DFT results

Task: estimate the HISS result for a Ge dangling bond (backed by two Ge and one Si) with added SH near the interface of SiO2 on relaxed Si0.25Ge0.75(001) (at a depth of 0.5 Å in the Si0.25Ge0.75 from interface 2) (remark: one site in one model; the site was built around H, so may be tight; a lower structure may be missing; the passivant also bonds to other atoms; its rebonding leaves an atom further out short of a bond; its depth differs with its charge; not checked against measurements).
Answer: E_bind (>0 = bound) relative to free SH•, charge +1 before and after 1.86 eV